BEEF-vdW gives L12 PtPd3 (Pm-3m, cubic) a lowest ω_opt(Γ) (< 0 if imaginary) of 125.2 cm^-1.

r²SCAN predicts that KBe2BO3F2 (R32) (-2.25% biaxial strain in the (10-10) plane) has a lowest ω_opt(Γ) (< 0 if imaginary) of 74.26 cm^-1, a mean electronic dielectric constant ε∞ of 2.178 and a direction-averaged n(0) of 1.476. Experiment gives unstrained KBe2BO3F2 (R32) a refractive index of 1.487 (at 400 nm, in the basal plane).

PBEsol predicts that intermetallic PdMn8 (I4/mmm, tetragonal) has a lowest ω_opt(Γ) (< 0 if imaginary) of 132.8 cm^-1.

HSE06 gives CaScCu2Si2 (calcium scandium copper silicide) (P-3m1, trigonal) a lowest ω_opt(Γ) (< 0 if imaginary) of 75.03 cm^-1.

r²SCAN gives Bi4O4TeS (Cmmm, orthorhombic) a lowest ω_opt(Γ) (< 0 if imaginary) of -54.88 cm^-1.

PBEsol predicts that Ba2TlTaO6 (barium thallium tantalum oxide) (Fm-3m, cubic) (with the lattice vectors of Ra2TlTaO6) has a lowest ω_opt(Γ) (< 0 if imaginary) of -104.9 cm^-1, a mean electronic dielectric constant ε∞ of 5.418, a direction-averaged n(0) of 2.328 and a ne − no of 0.000.

HSE06 predicts that ordered Ge0.5Si1.5C3 (Cm, monoclinic) has a lowest ω_opt(Γ) (< 0 if imaginary) of 160.2 cm^-1.

r2SCAN+D3(BJ) gives ordered KNa0.5Li0.5S0.5Se0.5 (Pmm2, orthorhombic) (-1% (100) biaxial strain) a lowest ω_opt(Γ) (< 0 if imaginary) of 83.39 cm^-1, a mean electronic dielectric constant ε∞ of 3.478 and a direction-averaged n(0) of 1.865.